First-principles data

PBEsol run on CsK4CuO2Se (space group P4/mmm) finished: me* = 0.64 m₀
r2SCAN run on Mg2CdZn2O5 (space group R3m) finished: me* = 0.27 m₀
r2SCAN run on ordered GeS1.5Se0.5 (space group Pm) (remark: doubtful) finished: me* = 0.44 m₀
r2SCAN run on BaAu2SnS4 (space group I222) finished: me* = 0.41 m₀
MS2 run on TlAlPAs (space group R3m) finished: me* = 0.05 m₀
HSE06 run on AgRbK2OI2 (space group I4mm) finished: me* = 0.38 m₀
WC run on ZnTiN2 (space group I-42d) finished: me* = 0.70 m₀
EV93 run on Sr2Au2SSeF2 (space group P4mm) finished: me* = 0.36 m₀